DFT (r2SCAN) predicts that an O atom (of a hydroxyl; neighbours In at 2.24 Å (which has 6 O), In at 2.27 Å (6 O); H at 0.985 Å; 0.99 Å from the defect) at interstitial H (charge -1; as a hydroxyl; nearest metals In at 2.6 Å, In at 2.7 Å, In at 3.0 Å, In at 3.1 Å and In at 3.2 Å) in amorphous In2O3 (remark: not checked against measurements; a learned potential made the glass; it may ionize in a larger cell; metals trap two of the electrons, and in HSE06 such forms are almost never as stable as charge +1; includes a lasting rearrangement of the glass; without the cell's charged background, about 0.2 eV higher per unit of positive charge; with the core hole its sign may differ) has an initial-state O 1s binding-energy shift (relative to its element's mean in the defect-free film) of 0.71 eV and an initial-state O 1s binding-energy shift (relative to the same atom without the defect) of 1.16 eV.

DFT (r2SCAN) predicts that Mo_ad on bcc-Mo(111) (larger supercell (135 sites), unreconstructed surface) (remark: this method missed its lab check; this ideal face wouldn't be stable in equilibrium; uses lower magnetic states in which it wasn't relaxed) has a migration barrier of 2.06 eV.

r2SCAN on r2SCAN+rVV10 geometries gives a surface Ga atom (bonded to 3 O, and to N of the adsorbate; 1.8 Å below the adsorbate-free surface's top heavy atom) beside intact adsorbed SiMe3(NHSiMe3) on bare a-InGaZnO$_{4}$ surface (coverage = 0.86/nm2) (remark: one small patch, and a learned potential made the glass; a bond of the surface opens) a Bader charge of Ga (ground state) of 1.82 e and a Bader charge of Ga (with the core hole, counting its charge) of 2.18 e.

r2SCAN+rVV10 gives Ta_2/O-TiN(111) (full O layer on the next N sites) (most favorable lying-down configuration) (remark: an idealized termination) a shortest Ta-Ta distance within the cluster of 2.42 Å, a shortest distance to a surface O atom of 1.93 Å, a net Bader charge on the cluster of 1.83 e, a net Hirshfeld spin moment on the cluster of 0.7 μB and an adhesion energy against the free cluster frozen in this shape (positive if bound) of 6.33 eV.

ωB97M-V//ωB97X-D3(BJ) predicts that the gas-phase dissociation allyl⁺ → CH2=C=CH2⁺ + H (parent molecule: allyl radical) (remark: not checked against measurements) has a dissociation energy at 0 K of 3.81 eV.

DFT (r2SCAN) predicts that MnP-type RhSi(010) with one adsorbed Cl atom per cell (142 Å² surface cell) (remark: not checked against measurements) has a fraction of reflected electrons that keep their in-plane wavevector of 0.95 and a fraction of electrons reflected into another band of 0.32.

transition-state theory on optB88-vdW//r2SCAN+rVV10 gives (dimethylamino)dimethyl(3,3,3-trifluoropropyl)silane adsorbed on methylated amorphous SiO$_{2}$ with 2.8 Si-CH$_{3}$/nm² and 1.4 OH/nm² (model of SiOCH) (A = 1.45 nm² per cell) (remark: not checked against measurements; one patch of a glass that a learned potential made; the slab may have a lower form) a Arrhenius activation energy of molecular desorption (250 °C) of 1.06 eV, a log10 of the rate constant of molecular desorption in s⁻¹ (150 °C) of 6.2, a log10 of the rate constant of molecular desorption in s⁻¹ (250 °C) of 8.7, a log10 of the rate constant of molecular desorption in s⁻¹ (350 °C) of 10.3 and a log10 of the rate constant of molecular desorption in s⁻¹ (450 °C) of 11.4.

rev-vdW-DF2 predicts that the tungsten (110) surface with adsorbed N(CH$_{3}$)$_{2}$ (in-plane cell area 1.14 nm²) (remark: lies above a mixture of thinner and denser layers in rev-vdW-DF2) has a work function (4.4 per nm²) of 3.09 eV and a mean Bader charge per adsorbate (4.4 per nm²) of -0.58 e.

rev-vdW-DF2 gives the transition state for diffusion of H into the Al/Ni-terminated NiAl(110) surface (the most weakly bound atom of an adsorbed layer of 10.0 H atoms/nm² (7 per cell), with the others left on the surface, between its most stable site on the surface and that up to 2.15 Å deep) a height of H above the clean surface's top atoms of -1.22 Å, a distance from H to the nearest Ni of 1.58 Å, a distance from H to the nearest Al of 1.78 Å, a distance from H to the nearest other H of the layer of 2.56 Å and a Bader charge of H of -0.60 e.

PBEsol on r2SCAN geometries gives dissolved Ru in CoSi2 in Fm-3m (rich limits set by the pure elements or spontaneous vacancies, ignoring other compounds) (remark: the same calculation in r2SCAN missed its lab check; this route is in doubt) an equilibrium activation energy of diffusion by Co vacancies, from its most stable site (Co-rich) of 5.96 eV and an equilibrium activation energy of diffusion by Co vacancies, from its most stable site (Si-rich) of 2.67 eV.

r2SCAN+rVV10 predicts that a surface Ru atom (bonded to H, O and 9 Ru; 1.1 Å below the adsorbate-free surface's top heavy atom; one of 2 alike) beside reacted HBr (split into Br (on Ru) and H (on Ru)) on O(2×2)/Ru(0001) surface with hcp-site O at 1/4 ML coverage (coverage = 0.99/nm2) (remark: other products may be lower) has a bond length Ru-H of 1.87 Å, a bond length Ru-O of 2.02 Å, a shortest bond length Ru-Ru of 2.55 Å and a longest bond length Ru-Ru of 2.84 Å.

HSE06 on r2SCAN geometries predicts that an O atom (bonded to 1 In and 2 Ga; 3.50 Å from the defect) at interstitial H (charge -1; as H on metal; nearest metals Zn at 1.8 Å, In at 1.9 Å, Ga at 2.9 Å, Zn at 3.1 Å and In at 3.1 Å) in a-InGaZnO (In:Ga:Zn = 3:2:1) (remark: such values missed their lab check; a learned potential made the glass; usually not the lowest form at this charge) has a quadrupole coupling C_Q of ¹⁷O of -3.74 MHz.

DFT (r2SCAN) gives a Ga atom (neighbours O at 1.86, 1.92 and 1.93 Å; nearest metal Zn at 2.87 Å; 1.84 Å from the defect) with the most spin in its sphere at an O vacancy holding one H (charge 0; as H on metal; the missing O was bonded to 2 Ga and 2 Zn; nearest metals Ga at 1.8 Å, Ga at 1.8 Å, Zn at 2.3 Å, Zn at 2.3 Å and Zn at 3.5 Å) in a-GaZnO (Ga:Zn = 1:1) (remark: a learned potential made the glass; this form is never the stable one in HSE06) a net s spin on the atom (in its PAW sphere) of 0.149 electrons, a net p spin on the atom (in its PAW sphere) of 0.099 electrons and a net d spin on the atom (in its PAW sphere) of 0.008 electrons.

hybrid DFT (HSE06) gives an O vacancy in amorphous In-Ga-Zn oxide (In:Ga:Zn = 5:1:3) (mean over sites, Fermi level at the conduction band minimum, against ½O2) (remark: a learned potential made the glass; not checked against measurements; some of its traps are shallow in r2SCAN, and may ionise in a larger cell) a formation energy (charge 0) of 3.40 eV.

r2SCAN-D4//ωB97X-D3(BJ) predicts that the splitting of a free MnCl(CO)2 molecule into neutral Mn(CO)2 and Cl fragments (remark: not checked against measurements) has a bond dissociation energy at 0 K of 3.80 eV.

DFT (r2SCAN) gives tetragonal (P42/nmc) Hf0.5Zr0.5O2 with Y on 12.5% of the cation sites, Ge on 6.25% of the cation sites and compensating vacancies on 3.12% of the O sites (stress-free, one quasi-random Hf13Zr13Y4Ge2O62 cell) (remark: the same calculation in r2SCAN+rVV10 missed its lab check; the tetragonal cell is distorted, and is tetragonal only on average) a mean static permittivity (at fixed strain) of 34.9, a lowest principal static permittivity (at fixed strain) of 25.2, a middle principal static permittivity (at fixed strain) of 37.7 and a highest principal static permittivity (at fixed strain) of 41.7.